Calculated properties

Sr2Ni9Sb [Cmmm] | r²SCAN | formation energy per atom: -0.1 eV/atom
PbZr2TiO8 [P2] | r²SCAN | total magnetic moment per atom: 0.0 Bohr magnetons per atom
ThAl2 [P6/mmm], (10-11) facet | r²SCAN | vacuum work function: 4.0 eV
Pr5As4Te [Immm] | r²SCAN | B_0: 71 GPa
HfNi4P2 [P42/mnm], (111) facet, treated as non-magnetic | r²SCAN | surface energy σ: 2.1 J m⁻²
La2Cu3 [Cmcm] | r²SCAN | G: 14 GPa | modulus of elasticity in tension: 38 GPa
Cu5FeO8 [P-1] | r²SCAN+U | mass density: 5.53 g/cm3 | formation energy with respect to competing phases: 106 meV/atom | N(E_F): 0.16 per eV per atom
lautite (CuAsS), (100) facet | r²SCAN | ΔE_H* (r2SCAN): -0.02 eV
Nb48C16As [P1], treated as non-magnetic | r²SCAN | calculated E_gap: 0.0 eV
Zr4SiC3 [P63/mmc] | LDA | G: 139 GPa | modulus of elasticity in tension: 339 GPa
HfMoSb4 [Cm] | HSE06+D3 | total magnetic moment per atom: 0.0 Bohr magnetons per atom
AgCuHgSnSe4 [I-4], (001) facet | r²SCAN | surface energy σ: 0.4 J m⁻²
orthorhombic zinc germanium dinitride [Pna21] | derived from HSE06, and from the study of doping limits (r²SCAN, against HSE06's band edges) | doping-limit window width: 1.99 eV
SrLaAlO4 (LSAO) [P212121] | a fit to the RPA's screening (on r²SCAN's bands) | inverse range of the dielectric screening: 1.40 Å⁻¹
In4GeSb2Te [I-4] | r²SCAN | total magnetic moment per atom: 0.0 Bohr magnetons per atom
YFe5Al7 [Imm2] | r²SCAN | B_0: 120 GPa